{"formula": "gas-phase reaction CH3N(CH3)CH2C(CH3)O → CH3C(CH2)O + N(CH3)2", "xc": "a collision-limit estimate on ωB97M(2)//PBE0-D3(BJ) with Lindemann falloff", "remark": "not checked against measurements", "log₁₀ kub (s⁻¹), upper bound at T = 300 °C and p(N₂) = 100 Pa": -8.0}